Calculated properties

Rb5Br4F in I4 by r2SCAN+rVV10 -> electron effective mass 0.41 electron masses
orthorhombic Y3Ir2Si2 in Pbcm by DFT-r2SCAN -> volume 20.5 Å³ per atom
orthorhombic Pb3TeO4I2 in Amm2 by r2SCAN with spin–orbit coupling -> r2SCAN gap with the coupling 1.72 eV
tetragonal Zr3PdIn4 in P4/mmm by DFT-r2SCAN -> unscreened plasma energy of free electrons 4.22 eV, least unscreened plasma energy over polarisations 3.59 eV, lowest plasmon 14.10 eV, sunlight absorbed by an opaque piece 45 %, daylight through a 10 nm film 28 %, width of hyperbolic range 0.00 eV
monoclinic Ca2Zn(BO3)2 in C2/m by DFT-r2SCAN -> elastic constant (C44) 5.0 GPa, elastic constant (C55) 53.7 GPa, elastic constant (C66) 62.7 GPa, elastic constant (C15) 6.3 GPa, elastic constant (C25) -2.4 GPa, elastic constant (C35) 2.3 GPa
monoclinic Rb2K2RhO4 in C2/m by r2SCAN shifted to the HSE06 gap -> theoretical onset above band gap 0.03 eV, onset of direct absorption at 10 per μm 3.36 eV, direct absorption at 589 nm 0.00 per μm, efficiency of an ideal solar cell 0.5 μm thick by direct absorption 7.7 %
tetragonal NbRhAuZn in P4mm by DFT-r2SCAN -> unscreened plasma energy of free electrons 5.26 eV, least unscreened plasma energy over polarisations 4.64 eV, lowest plasmon 11.83 eV, plasmonic quality −ε1/ε2 at 633 nm 0.27, sunlight absorbed by an opaque piece 36 %, daylight through a 10 nm film 22 %
orthorhombic MgCuSi in Imm2 by DFT-r2SCAN -> reflectance (450 nm) 60 %, reflectance (550 nm) 57 %, reflectance (633 nm) 49 %, reflectance (650 nm) 49 %
tetragonal C10H8CdN2O4S in P-421m by r2SCAN+rVV10 -> mean Bader charge (N) -1.31 e, mean Bader charge (H) 0.10 e, mean Bader charge (Cd) 1.41 e, mean Bader charge (C) 0.20 e, mean Bader charge (O) -1.42 e, mean Bader charge (S) 4.08 e
Ca8BiSb5 in I-4 by r2SCAN+rVV10 -> volume 30.2 Å³ per atom
monoclinic TiPdAu4 in C2/m by DFT-HSE06 -> theoretical band gap 0.00 eV
tetragonal Ba5Ga2Sn in I4/mcm by DFT-r2SCAN -> magnetisation 0.058 T, spin polarisation at Fermi level 63 %